Computed values

- VMoP2 (Pmm2), 1 + 1 superlattice: DFT-r2SCAN electron-phonon coupling parameter 0.275, electron mean free path at 300 K 6.960 nm
- W2GeSi3 (Cm, monoclinic): DFT-r2SCAN electron-phonon coupling parameter 0.088, electron mean free path at 300 K 43.28 nm